Calculated properties

We ran DFT-r2SCAN on interstitial C near the interface of nitrided SiO2 on 4H-SiC(11-20) (2.3 Å into the 4H-SiC from interface 2, bonded to 1 C + 1 N + 1 Si at charge +2, bonded to 4 Si at charge -1) (remark: one site in one model; shallow levels aren't counted; the defect moves or rebonds away from this site; its depth differs with its charge) and found that its q(E$_{F}$ = E$_{VBM}$), 4H-SiC is 1 e and its stable charge state at the CBM of 4H-SiC is -1 e.